Simulation summary

crystal	symmetry	functional	result
lead bismuth selenide Pb7Bi4Se13	C2/m	r²SCAN+rVV10 shifted to the HSE06 gap	calculated onset above band gap 0.42 eV; onset of direct absorption at 10 per μm 1.82 eV; direct absorption at 589 nm 27 per μm; efficiency of an ideal solar cell 0.5 μm thick by direct absorption 21.5 %
Li4PtCrO6	C2	r²SCAN shifted to the HSE06 gap	refractive index at 589 nm (at 3° from c) 2.31; refractive index at 589 nm (nearly perpendicular to the bc plane) 2.81; refractive index at 589 nm (along b) 3.10
Zr2Cu5Zn12 intermetallic	R-3m	r²SCAN	wavelength (dip in reflectance) 400 nm; reflectance (dip in reflectance) 40 %
yttrium copper germanide YCuGe2	P21/m	r²SCAN	bulk modulus 94 GPa
ordered K1.5Na0.5ZrO3	C2/m	r²SCAN	mean Bader basin volume (K) 17.5 Å³; mean Bader basin volume (Na) 8.0 Å³; mean Bader basin volume (Zr) 10.4 Å³; mean Bader basin volume (O) 15.6 Å³
BaMgIn2 intermetallic	R-3m	r²SCAN	elastic constant (C11) 67.8 GPa; elastic constant (C12) 19.0 GPa; elastic constant (C13) 19.7 GPa; elastic constant (C33) 45.5 GPa; elastic constant (C44) 23.5 GPa; elastic constant (C14) 8.7 GPa
potassium gadolinium mercury telluride KGdHgTe3	Cmcm	r²SCAN+rVV10 shifted to the HSE06 gap	refractive index at 589 nm (along a) 3.29; refractive index at 589 nm (along b) 3.06; refractive index at 589 nm (along c) 3.37
scandium chromium antimonide Sc6CrSb2	P-62m	r²SCAN	reflectance (450 nm) 38 %; reflectance (550 nm) 41 %; reflectance (633 nm) 43 %; reflectance (650 nm) 42 %
ScPSe2S2	P-1	r²SCAN+rVV10	bulk over shear modulus 1.64; longitudinal sound speed 3.52 km/s; transverse sound speed 2.04 km/s; mean sound speed 2.26 km/s; Debye temperature 235 K; minimum lattice thermal conductivity 0.51 W/(m K)
potassium tin molybdenum fluoride KSn2MoF8	P-1	r²SCAN+U	calculated least direct gap 3.60 eV; calculated band gap with spin-orbit coupling 3.23 eV
zirconium niobium nickel phosphide ZrNbNiP	P21/m	r²SCAN	interband ε2 (3 eV) 17; interband ε2 (5 eV) 12
AuSc4SeS2	P2/m	r²SCAN	states at the Fermi level 0.59 per eV per atom